Simulation summary

[r2SCAN+U] rhombohedral RbIn2NpCl6 in #146: number of electrons in occupied 4p states per Rb atom = 6.0, occupied Rb 4p band centre relative to the VBM = -10.46 eV, number of electrons in occupied 5s states per In atom = 1.9, occupied In 5s band centre relative to the VBM = -2.56 eV, number of electrons in occupied 5p states per In atom = 0.7, number of electrons in occupied 6d states per Np atom = 1.6
[r²SCAN] tetragonal Y2RuIr3Ga4 in #115: number of electrons in occupied 4d states per Y atom = 1.8, DOS-weighted average of E − EF over occupied Y 4d states = -2.78 eV, number of electrons in occupied 4d states per Ru atom = 7.5, DOS-weighted average of E − EF over occupied Ru 4d states = -1.83 eV, number of electrons in occupied 5d states per Ir atom = 8.1, DOS-weighted average of E − EF over occupied Ir 5d states = -2.64 eV
[r2SCAN+U] BaNbV2O8 in C2/m: number of electrons in occupied 5p states per Ba atom = 5.9, DOS-weighted average of E − EF over occupied Ba 5p states = -13.46 eV, number of electrons in occupied 4d states per Nb atom = 2.6, DOS-weighted average of E − EF over occupied Nb 4d states = -6.32 eV, number of electrons in occupied 3d states per V atom = 3.0, DOS-weighted average of E − EF over occupied V 3d states = -5.81 eV
[r²SCAN] orthorhombic Ag6InO8(NO3) in #42: number of electrons in occupied 2p states per N atom = 1.8, DOS-weighted average of E − EF over occupied N 2p states = -9.65 eV, number of electrons in occupied 2p states per O atom = 4.8, DOS-weighted average of E − EF over occupied O 2p states = -4.09 eV
[r²SCAN] Mg2MnB6 in Pbam: number of electrons in occupied 3d states per Mn atom = 5.7, DOS-weighted average of E − EF over occupied Mn 3d states = -2.99 eV, number of electrons in occupied 2p states per B atom = 2.8, DOS-weighted average of E − EF over occupied B 2p states = -4.43 eV
[r²SCAN] monoclinic Na3LiNp2S6 in #12: number of electrons in occupied 6d states per Np atom = 2.3, number of electrons in occupied 5f states per Np atom = 3.9, occupied Np 5f band centre relative to the VBM = -0.71 eV, number of electrons in occupied 3p states per S atom = 4.8, occupied S 3p band centre relative to the VBM = -1.94 eV
[r²SCAN] tetragonal Y3ScIn12 in #123: number of electrons in occupied 5p states per In atom = 2.0, DOS-weighted average of E − EF over occupied In 5p states = -3.24 eV
[r2SCAN+rVV10] RbCe2CuTe4 in Cmcm: number of electrons in occupied 4p states per Rb atom = 6.0, occupied Rb 4p band centre relative to the VBM = -11.40 eV, number of electrons in occupied 5d states per Ce atom = 1.9, number of electrons in occupied 4f states per Ce atom = 1.3, occupied Ce 4f band centre relative to the VBM = -0.14 eV, number of electrons in occupied 3d states per Cu atom = 9.8
[r2SCAN+U] monoclinic Bi2NiCoO6 in #14: number of electrons in occupied 3d states per Co atom = 7.1, DOS-weighted average of E − EF over occupied Co 3d states = -2.99 eV, number of electrons in occupied 2p states per O atom = 5.0, DOS-weighted average of E − EF over occupied O 2p states = -3.43 eV
[r²SCAN] monoclinic Zr3Pd4Bi4 in #6: number of electrons in occupied 6p states per Bi atom = 3.5, DOS-weighted average of E − EF over occupied Bi 6p states = -3.16 eV
[r²SCAN] tetragonal YAg2Ge2 in #139: number of electrons in occupied 4p states per Ge atom = 3.2, DOS-weighted average of E − EF over occupied Ge 4p states = -3.52 eV
[r2SCAN+rVV10] orthorhombic Cs2PtSe2 in #71: number of electrons in occupied 5p states per Cs atom = 6.0, occupied Cs 5p band centre relative to the VBM = -9.23 eV, number of electrons in occupied 5d states per Pt atom = 8.8, occupied Pt 5d band centre relative to the VBM = -2.64 eV, number of electrons in occupied 4p states per Se atom = 4.8, occupied Se 4p band centre relative to the VBM = -2.75 eV
[r2SCAN+rVV10] ErSCl in Pmmn: number of electrons in occupied 5d states per Er atom = 1.7, number of electrons in occupied 3p states per S atom = 4.7, occupied S 3p band centre relative to the VBM = -1.49 eV, number of electrons in occupied 3p states per Cl atom = 5.4, occupied Cl 3p band centre relative to the VBM = -2.56 eV
[r²SCAN] rhombohedral Rb2Cu3ZnF12 in #166: number of electrons in occupied 2p states per F atom = 5.7, DOS-weighted average of E − EF over occupied F 2p states = -3.95 eV
[r2SCAN+rVV10] triclinic C15H13Cl2CoN5S in #2: number of electrons in occupied 1s states per H atom = 0.7, occupied H 1s band centre relative to the VBM = -6.38 eV, number of electrons in occupied 3p states per S atom = 4.4, occupied S 3p band centre relative to the VBM = -2.54 eV, number of electrons in occupied 3p states per Cl atom = 5.7, occupied Cl 3p band centre relative to the VBM = -2.26 eV
[r²SCAN] orthorhombic Mg3RhSn in #63: number of electrons in occupied 4d states per Rh atom = 8.8, DOS-weighted average of E − EF over occupied Rh 4d states = -2.47 eV, number of electrons in occupied 5s states per Sn atom = 1.7, DOS-weighted average of E − EF over occupied Sn 5s states = -7.85 eV, number of electrons in occupied 5p states per Sn atom = 3.7, DOS-weighted average of E − EF over occupied Sn 5p states = -3.01 eV
[r2SCAN+rVV10] Cs2TeS in Pnma: number of electrons in occupied 3p states per S atom = 5.0, occupied S 3p band centre relative to the VBM = -1.74 eV
[r2SCAN+U] Zn3Co2Fe12O24 in Imm2: number of electrons in occupied 3d states per Zn atom = 9.9, occupied Zn 3d band centre relative to the VBM = -4.81 eV, number of electrons in occupied 3d states per Co atom = 6.9, occupied Co 3d band centre relative to the VBM = -4.65 eV, number of electrons in occupied 3d states per Fe atom = 5.6, occupied Fe 3d band centre relative to the VBM = -5.97 eV
[r2SCAN+U] NdNiB5O10 in P21/c: number of electrons in occupied 2p states per O atom = 4.9, occupied O 2p band centre relative to the VBM = -3.17 eV
[r²SCAN] monoclinic CaLa8Ru4 in #12: number of electrons in occupied 5d states per La atom = 2.1, DOS-weighted average of E − EF over occupied La 5d states = -1.63 eV, number of electrons in occupied 4f states per La atom = 0.2, DOS-weighted average of E − EF over occupied La 4f states = -1.61 eV, number of electrons in occupied 4d states per Ru atom = 7.4, DOS-weighted average of E − EF over occupied Ru 4d states = -1.94 eV
[r2SCAN+rVV10] monoclinic Mg3(TeO3)2Br2 in #12: number of electrons in occupied 5s states per Te atom = 1.3, occupied Te 5s band centre relative to the VBM = -8.08 eV, number of electrons in occupied 5p states per Te atom = 1.9, occupied Te 5p band centre relative to the VBM = -4.05 eV, number of electrons in occupied 4p states per Br atom = 5.7, occupied Br 4p band centre relative to the VBM = -0.81 eV
[r²SCAN] AgIn3 in Pm-3m: number of electrons in occupied 4d states per Ag atom = 9.7, DOS-weighted average of E − EF over occupied Ag 4d states = -5.53 eV, number of electrons in occupied 5s states per In atom = 1.2, DOS-weighted average of E − EF over occupied In 5s states = -5.29 eV, number of electrons in occupied 5p states per In atom = 1.9, DOS-weighted average of E − EF over occupied In 5p states = -3.23 eV
[r2SCAN+rVV10] tetragonal Cs2TaAt6 in #139: number of electrons in occupied 5p states per Cs atom = 6.0, occupied Cs 5p band centre relative to the VBM = -9.03 eV, number of electrons in occupied 5d states per Ta atom = 3.7, occupied Ta 5d band centre relative to the VBM = -3.09 eV, number of electrons in occupied 6p states per At atom = 5.3, occupied At 6p band centre relative to the VBM = -2.70 eV
[r²SCAN] orthorhombic BiCuPdS3 in #19: number of electrons in occupied 6s states per Bi atom = 1.9, occupied Bi 6s band centre relative to the VBM = -10.72 eV, number of electrons in occupied 6p states per Bi atom = 2.3, number of electrons in occupied 3d states per Cu atom = 9.7, occupied Cu 3d band centre relative to the VBM = -1.96 eV, number of electrons in occupied 4d states per Pd atom = 8.9
[r2SCAN+U] monoclinic Mg2Fe3O8 in #12: number of electrons in occupied 3d states per Fe atom = 5.6, DOS-weighted average of E − EF over occupied Fe 3d states = -6.11 eV, number of electrons in occupied 2p states per O atom = 5.1, DOS-weighted average of E − EF over occupied O 2p states = -3.28 eV
[r2SCAN+U] triclinic Mn7Sn(PO4)12 in #1: number of electrons in occupied 3p states per P atom = 1.0, DOS-weighted average of E − EF over occupied P 3p states = -5.14 eV, number of electrons in occupied 2p states per O atom = 4.9, DOS-weighted average of E − EF over occupied O 2p states = -2.95 eV
[r²SCAN] orthorhombic YNi2Ga5 in #71: number of electrons in occupied 4p states per Ga atom = 2.2, DOS-weighted average of E − EF over occupied Ga 4p states = -4.11 eV
[r²SCAN] cubic Ag7PSe6 in #198: number of electrons in occupied 4d states per Ag atom = 9.8, occupied Ag 4d band centre relative to the VBM = -3.44 eV, number of electrons in occupied 3p states per P atom = 2.9, number of electrons in occupied 4p states per Se atom = 4.7, occupied Se 4p band centre relative to the VBM = -2.90 eV
[r2SCAN+rVV10] rhombohedral Ca2SBr2 in #166: number of electrons in occupied 3p states per S atom = 5.4, occupied S 3p band centre relative to the VBM = -1.09 eV, number of electrons in occupied 4p states per Br atom = 5.7, occupied Br 4p band centre relative to the VBM = -1.53 eV
[r2SCAN+U+rVV10] Fr2NiCl4 in I4/mmm: number of electrons in occupied 3d states per Ni atom = 8.3, occupied Ni 3d band centre relative to the VBM = -2.90 eV, number of electrons in occupied 3p states per Cl atom = 5.7, occupied Cl 3p band centre relative to the VBM = -1.10 eV
[r2SCAN+rVV10] monoclinic SrSn2Br6·5H2O in #15: number of electrons in occupied 5s states per Sn atom = 1.9, occupied Sn 5s band centre relative to the VBM = -4.57 eV, number of electrons in occupied 5p states per Sn atom = 1.2, occupied Sn 5p band centre relative to the VBM = -2.58 eV, number of electrons in occupied 2p states per O atom = 5.0, occupied O 2p band centre relative to the VBM = -4.92 eV
[r²SCAN] rhombohedral Na4PaU3S8 in #166: number of electrons in occupied 3p states per S atom = 4.7, DOS-weighted average of E − EF over occupied S 3p states = -4.07 eV